Computed values

LDA run on Ga5B2As4Sb3 (R3m) finished: calculated energy gap = 0.00 eV